LDA gives the (100) facet of InSb (#136) (film thickness 11.9 Å) an E_vac − E_CBM of 4.48 eV. As measured, InSb (F-43m) has an electron affinity of 4.59 eV (300 K).
SCAN+rVV10 gives the (100) facet of Rh2CaSi2 (#139) (film thickness 8.1 Å) (remark: doubtful: it includes the strain energy of another functional's geometry) an E_surf of 2.00 J m⁻².
rVV10 predicts that a Ga-for-As substitution in Sb2AsS2 (#12) (10% Ga substitution) has a density of states within about 0.4 eV of the Fermi energy of 0.052 states/eV per atom.
PBEsol predicts that an Au-for-Zn substitution in BiZnCoLa2 (#123) (1/6 substitution) has a density of states within about 0.4 eV of the Fermi energy of 0.451 states/eV per atom.
OFR2 predicts that the (110) facet of Ni3Pt2B2 (#12) (film thickness 8.4 Å) has a vacuum work function of 5.23 eV.
r²SCAN predicts that the (100) facet of Co2FeCr (#119) (film thickness 3.5 Å) has a magnetization M of 2.70 μB per atom.
r²SCAN gives a neutral N vacancy (site 2 of 4) in ScAlN2 (P2/m) (48-atom cell, from the pure elements) a formation energy E_f of 4.30 eV.
r²SCAN predicts that a neutral Zr vacancy (site 1 of 2) in WTa2Zr2C5 (#8) (30-atom supercell, elemental reference states) has a formation energy E_f of 5.26 eV.
HSE12 gives IrSnS4 (C2/m) a theoretical band gap of 0.00 eV.
r²SCAN gives a Mn-for-Sc substitution in Al2ScLa (#225) (1/8 substitution) a density of states within about 0.4 eV of the Fermi energy of 0.463 states/eV per atom, a spin polarization ratio near the Fermi energy of 2.92 %, a net spin magnetisation per cell of 4.609 Bohr magnetons and a maximum site-projected spin moment of 4.427 Bohr magnetons.
HSEsol gives the (110) surface of Pt2AgB (P21/m) (12.5 Å film) a theoretical band gap of 0.00 eV.
rev-vdW-DF2 gives a sheet of γ-PdCl2 (P21/c) (4 layers) an E_vac − E_CBM of 5.96 eV.